DFT results

formula & space group & system & functional & remark & result \\
\hline
Sc2Ti3N4 & P-3m1 & - & LDA (VWN) & - & mean density of states in a window of roughly ±0.2 eV centred on E_F 0.479 states/eV per atom \\
CaPdO3 & P63/mmc & - & BEEF-vdW & - & formation energy from the elements -1.34 eV/atom \\
NaCuFeTeSe & P3m1 & - & PET-OMat-S (machine-learned potential) & without LO-TO splitting & ω_max(Γ) 225 1/cm \\
FeIr3 & Pm-3m & -0.8% uniaxial strain along [001] & PET-OMat-S (machine-learned potential) & - & E_strained − E_unstrained 0.786 meV/atom; axial stress under uniaxial loading (tensile positive) -2.228 GPa \\
La2AgPb & Fm-3m & - & HSE06 & without LO-TO splitting & ω_max(Γ) 115 1/cm \\
Ti3Co2Cu & P4/mmm & - & HSE06 & - & formation energy from the elements -0.03 eV/atom \\
Gd2Zn2In & P4/mbm & - & PBEsol & - & elastic stiffness coefficient c13 56.77 GPa; elastic stiffness coefficient c33 92.33 GPa; elastic stiffness coefficient c44 48.60 GPa; maximum atom-resolved spin moment 7.168 Bohr magnetons; polycrystalline Poisson's ratio ν (Hill average) 0.273; aggregate compressional wave velocity V_P 3.684 km/s \\
C4H8N2O4 & C2/m & - & GLLB-SC & doubtful & hole effective mass (harmonic mean over directions) 7.439 mₑ \\
ScHOSe & Cmc21 & - & AK13 & - & calculated VBM–CBM gap 2.79 eV \\
BaCu2O3 & Cmmm & - & PBEsol & - & mean density of states in a window of roughly ±0.4 eV centred on E_F 0.296 states/eV per atom \\
scandium trifluoride (ScF3) & Pm-3m & -3% strain along the [110] axis, no transverse cell relaxation & MACE-MPA-0 (machine-learned potential) & - & E_strained − E_unstrained 6.580 meV/atom; axial stress under uniaxial loading (tensile positive) -4.219 GPa \\
GaBiTe2 & P-1 & - & HSE06 & doubtful: it includes the strain energy of another functional's geometry & formation energy from the elements -0.11 eV/atom \\
WPt2Co & Cmcm & - & AM05 & - & magnetic moment per atom 0.09 μB/atom \\
BePbHgSe3 & Cm & - & HSE06 & - & volume 27.1 Å^3/atom \\
C4H6N6O3 & C2/c & at 1 GPa & r²SCAN+D3(BJ)-ATM & - & calculated lowest direct bandgap 2.480 eV \\
TaMnNiRh & I-4m2 & - & AM05 & - & magnetic moment per atom 0.00 μB/atom \\
MgPt5Pd2 & I4/mmm & - & MACE-MPA-0 (machine-learned potential) & - & elastic stiffness coefficient c44 91.82 GPa; polycrystalline Poisson's ratio ν (Hill average) 0.334; aggregate compressional wave velocity V_P 4.146 km/s; polycrystalline transverse sound velocity 2.068 km/s; θ_D^el 277.6 K \\
Mn3Si & Pm-3n & - & PBEsol & - & frequency of the lowest Γ-point optical mode (negative values denote imaginary frequencies) 169.5 1/cm \\
Na4AlGa3O8 & P1 & on the lattice of Cu4AlGa3O8 & HSE06 & - & calculated lowest direct bandgap 5.418 eV \\
hafnium sesquioxide (Hf2O3) & C2/m & under uniaxial strain of +0.75% in the [010] direction & r2SCAN & - & mean density of states in a window of roughly ±0.2 eV centred on E_F 0.334 states/eV per atom; E_strained − E_unstrained 0.402 meV/atom; axial stress under uniaxial loading (tensile positive) 1.209 GPa \\
Pt3Ni & P4/mmm & +1.6% strain along the [001] axis, no transverse cell relaxation & AM05 & - & mean density of states in a window of roughly ±0.2 eV centred on E_F 1.569 states/eV per atom; average electron speed at the Fermi level 3.154 10⁵ m/s; spin polarization near the Fermi level -26.61 %; maximum atom-resolved spin moment 0.782 Bohr magnetons \\
La2AlInO6 & R-3 & - & PBEsol & - & frequency of the lowest Γ-point optical mode (negative values denote imaginary frequencies) 39.66 1/cm; photon energy at which the absorption coefficient reaches 10 μm⁻¹ 4.712 eV; spectral reflectance at 589 nm 15.26 %; index of refraction at 589 nm 2.282; extinction coefficient k at 589 nm 0.000; index of refraction at 193 nm 2.531 \\
Hf5Mo4 & P-3m1 & - & r2SCAN & - & crystallographic density D_x 12.51 g/cc; mean distance to the closest neighbouring atom 2.661 angstrom; a-axis lattice constant 4.796 angstrom; lattice constant c 8.508 angstrom; average distance from the Hf site to the atoms in its nearest-neighbour shell 3.083 angstrom \\
Hf3TiP4 & P2/c & - & r2SCAN & - & crystallographic density D_x 8.508 g/cc; mean distance to the closest neighbouring atom 2.558 angstrom; a-axis lattice constant 6.327 angstrom; b lattice parameter 7.307 angstrom; lattice constant c 6.337 angstrom; conventional unit-cell parameter β 109.6 deg \\